DFT results

PdFeOTe (P4/nmm, #129), (100) surface plane, film 5.8 angstroms in thickness by CHGNet 0.3.0 (machine-learned potential) -> surface energy per unit area 0.30 J m⁻²
Sc2Cu2Bi (P4/mbm, #127), (101) surface plane, film 10.0 angstroms in thickness by HSE06 hybrid DFT (remark: doubtful: it includes the strain energy of another functional's geometry) -> surface energy per unit area 1.26 J m⁻²